Calculated properties

Q: What does LDA give for CdZnSeTe (space group Pmm2, orthorhombic)?
A: The elastic Debye temperature is 208.7 K.

Q: What does optPBE-vdW give for Nb2WAl (space group P4/mmm, tetragonal)?
A: The elastic Debye temperature is 350.1 K.

Task: estimate the r2SCAN result for Mg3ZnSTeSe2 (space group Amm2, orthorhombic).
Answer: elastic Debye temperature 258.3 K

Task: estimate the HSE06 result for MgCdTe2 (space group Amm2, orthorhombic).
Answer: elastic Debye temperature 147.8 K

Q: What does r2SCAN give for GaSnO3 (space group P-31m, trigonal)?
A: The elastic Debye temperature is 380.0 K.

Q: What does r2SCAN give for Pd2Bi (space group Cmc2_1, orthorhombic) (in the Pd2Sb lattice)?
A: The elastic Debye temperature is 214.9 K.

Q: What does SevenNet-0+D3(BJ) (machine-learned potential) give for ZnSnN2 (space group P21/c)?
A: The elastic Debye temperature is 387.7 K.

Task: estimate the PET-MAD-S 1.6 (machine-learned potential) result for In6N3As2Sb (space group Cm).
Answer: elastic Debye temperature 264.9 K

Task: estimate the r2SCAN result for Sc5Si4 (space group C2/m, monoclinic).
Answer: elastic Debye temperature 555.6 K

Task: estimate the PBEsol result for NaVF3 (space group Imma, orthorhombic).
Answer: elastic Debye temperature 352.8 K

Task: estimate the HSE06 result for Y3ScGa4O12 (space group Pm, monoclinic).
Answer: elastic Debye temperature 587.1 K

Task: estimate the PBEsol result for Mo2NbW5 (space group Cmmm, orthorhombic) (in the Ta2NbW5 lattice).
Answer: elastic Debye temperature 380.4 K

Q: What does PET-OMat-S (machine-learned potential) give for Cu2InSn (space group Amm2, orthorhombic)?
A: The elastic Debye temperature is 228.9 K.

Task: estimate the PBEsol result for Cd4BeS5 (space group I-4m2, tetragonal).
Answer: elastic Debye temperature 255.9 K

Q: What does r2SCAN give for ZrTa2Ti3Sn3 (space group Amm2, orthorhombic)?
A: The elastic Debye temperature is 276.8 K.

Task: estimate the r2SCAN result for TiMoGe2Si2 (space group F222).
Answer: elastic Debye temperature 552.1 K

Q: What does PBEsol give for FrCrS2 (space group R-3m, rhombohedral)?
A: The elastic Debye temperature is 282.7 K.

Q: What does r2SCAN give for SrBa2As2 (space group P-3m1)?
A: The elastic Debye temperature is 166.8 K.

Task: estimate the PBEsol result for ZnTaNi2 (space group P4/mmm).
Answer: elastic Debye temperature 356.2 K

Q: What does MEAM (force field) give for TiNi3 (space group R-3m)?
A: The elastic Debye temperature is 453.4 K.

Task: estimate the PBEsol result for NiCo2CuSn4 (space group C2/m, monoclinic).
Answer: elastic Debye temperature 315.6 K

Task: estimate the PBEsol result for Fr2TiH6 (space group P-3m1, trigonal).
Answer: elastic Debye temperature 166.5 K

Q: What does PBEsol give for Y2HgAl (space group P4/mmm)?
A: The elastic Debye temperature is 252.2 K.

Q: What does SevenNet-0 (machine-learned potential) give for CaWO3 (space group Imma, orthorhombic)?
A: The elastic Debye temperature is 302.1 K.

Q: What does PBEsol give for RhAlCu2 (space group Pmm2, orthorhombic)?
A: The elastic Debye temperature is 426.4 K.

Q: What does PBEsol give for Sc2TeS (space group P4/mmm)?
A: The elastic Debye temperature is 333.6 K.

Q: What does PBEsol give for Ta2CrCo (space group P4/mmm, tetragonal)?
A: The elastic Debye temperature is 319.4 K.

Task: estimate the r2SCAN result for SrCo2Ga5 (space group Immm, orthorhombic).
Answer: elastic Debye temperature 323.7 K

Task: estimate the HSE06 result for NbPt2Ni (space group I4/mmm).
Answer: elastic Debye temperature 378.4 K

Task: estimate the MACE-MPA-0 (machine-learned potential) result for LaPdPtGe2 (space group F222) (F222 order).
Answer: elastic Debye temperature 215.6 K

Task: estimate the PBEsol result for RbK3I4 (space group Cmmm) (on the lattice of RbTl3I4).
Answer: elastic Debye temperature 129.2 K

Q: What does PBEsol give for Nb2V2B3 (space group C2/m, monoclinic)?
A: The elastic Debye temperature is 632.2 K.